Simulation summary

[transition-state theory on ωB97M-V//r2SCAN+rVV10] methylated a-SiO₂ (SiOCH model) with 2.8 Si-CH₃ and 1.4 OH per nm², (1,3-cyclohexadiene)(methylcyclopentadienyl)iridium adsorbed, slab cell with a surface area of 1.45 nm² (remark: not checked against measurements; one patch of a glass that a learned potential made; the slab may have a lower form): molecular desorption activation energy from the local Arrhenius slope at 250 °C = 0.76 eV, base-10 logarithm of the rate constant for desorption of the intact molecule in s⁻¹ at 150 °C = 8.7, base-10 logarithm of the rate constant for desorption of the intact molecule in s⁻¹ at 250 °C = 10.4, base-10 logarithm of the rate constant for desorption of the intact molecule in s⁻¹ at 350 °C = 11.6, base-10 logarithm of the rate constant for desorption of the intact molecule in s⁻¹ at 450 °C = 12.4
[transition-state theory on r2SCAN+rVV10] clean (111) surface of platinum, reaction C6H15O3Si* + H2O → Si(nPr)(OMe)3 + OH* at a full inhibitor layer of trimethoxy(propyl)silane (bound by Si(nPr)(OMe)3 → SiC6H15O3* + ½ H2; 1.8 per nm²), lateral cell area 1.67 nm², under 10 Pa of gas (remark: this method missed its lab check on layers' densities and losses; the loss may only thin the layer): log10 of the net rate per site in s⁻¹ at 150 °C, ignoring competing reactions = -11.1, log10 of the net rate per site in s⁻¹ at 250 °C, ignoring competing reactions = -8.2, log10 of the net rate per site in s⁻¹ at 350 °C, ignoring competing reactions = -6.7, log10 of the net rate per site in s⁻¹ at 450 °C, ignoring competing reactions = -5.6
[rev-vdW-DF2//r2SCAN+rVV10] OH-terminated amorphous InGaZnO₄ (6.9 OH nm⁻²), RuO4 adsorbed, slab cell with a surface area of 1.16 nm² (remark: not checked against measurements; one patch of a glass that a learned potential made; the slab has a lower form): energy of molecular adsorption, with negative values meaning bound = -0.64 eV
[transition-state theory on optB88-vdW//r2SCAN+rVV10] amorphous MoO₃ with an OH density of 4.1 nm⁻², as a model of native Mo oxide, tetrakis(dimethylamido)hafnium adsorbed on a full inhibitor layer of 3-hexyne (bound by hexyne + H* → C6H11*; 2.7 per nm²), less one molecule per cell,, lateral cell area 1.46 nm², under 10 Pa of gas (remark: not checked against measurements; one patch of a glass that a learned potential made; with estimated vibrations): log₁₀ of the equilibrium fractional surface coverage of the undissociated molecule at 250 °C, reactions excluded = -2.5